Q: What does r²SCAN shifted to the HSE06 gap give for Rb5UO6 [C2/m]?
A: The birefringence at long wavelengths is 0.064.

Task: estimate the r²SCAN shifted to the HSE06 gap result for CsPoF6 [R-3m].
Answer: birefringence at long wavelengths 0.026, birefringence at 589 nm 0.023 and onset of direct absorption at 1 per μm 1.67 eV

Q: What does r²SCAN+U shifted to the HSE06 gap give for LiMn2F7 [C2/c]?
A: The birefringence at long wavelengths is 0.067 and the birefringence at 589 nm is 0.079.

Q: What does r²SCAN+rVV10 shifted to the HSE06 gap give for Ba3Sr2As3 [P63/mcm]?
A: The birefringence at long wavelengths is 0.165 and the birefringence at 589 nm is 0.017.